Computed values

Within GGA-PBEsol, Zr$_{3}$RhCu$_{2}$Al$_{3}$ in P31m, no. 157 is found to have a DOS within ~0.4 eV of E$_{F}$ of 0.783 states/eV per atom.
The (11$\bar{2}$0) surface of CsLiTlBi in R3m, no. 160 (film thickness 4.9 Å) was studied in HSE, where its calculated band-gap energy equals 1.4 eV.
Within HSE, Zn$_{2}$SeTe in I$\bar{4}$2d, no. 122 is found to have a unit-cell parameter a of 5.924 angstrom, a c of 11.83 angstrom, a crystal density of 5.395 g/cm^3, a mean nearest-neighbour (NN) spacing of 2.526 angstrom and a minimum distance between any two atoms of 2.486 angstrom.
A neutral Pb vacancy (site 2 of 2) in Pb2HfTiO6 in Cm (30-atom cell, from the pure elements) was studied in r²SCAN, where its E$_{form}$ equals 5.1 eV.
The Ni$_{Ag}$ defect in AgNCO in P2$_{1}$/m, no. 11 (site fraction 1/8) was studied in rev-vdW-DF2, where its unit-cell parameter a equals 3.990 angstrom, its lattice parameter b equals 5.669 angstrom, its c equals 5.539 angstrom, its ⟨d⟩ from the doped site to its 2 NNs equals 1.915 angstrom and its ΔV$_{atom}$/V$_{atom}$ equals -2.874 %.
The F$_{O}$ defect (site 6 of 12) in γ-CuMoO$_{4}$ in P$\bar{1}$, no. 2 (site fraction 1/24) was studied in GGA-PBEsol (remark: doubtful), where its substitution energy equals -1.1 eV.
The Pd$_{Ir}$ defect in RuIr$_{2}$Si$_{2}$ in P$\bar{3}$m1, no. 164 (site fraction 1/12) was studied in r²SCAN+SOC, where its DOS within ~0.4 eV of E$_{F}$ equals 0.499 states/eV per atom.
CeGaO₃ in Pnma was studied in HISS, where its maximum local spin moment equals 0.944 μB.